GGA-PBE run on cubic W4GaS8 in F-43m, no. 216 finished: unit-cell edge length a = 9.804 Å, density ρ = 7.483 g cm⁻³, mean NN distance = 2.346 Å, minimum distance between any two atoms = 2.317 Å